MgO (Fm-3m, No. 225), V_Mg-Na_Mg associate, charge +1, spin 2, about C2v symmetry, nucleus: Mg with 6 O at 2.00 to 2.23 Å, 4.7 Å from the atom with the most spin, mean of 2 alike / PBEsol on HSE06 geometries / quadrupole coupling eQVzz/h of ²⁵Mg: 1.88 MHz / net spin on the atom (in its Voronoi cell): 0.005 electrons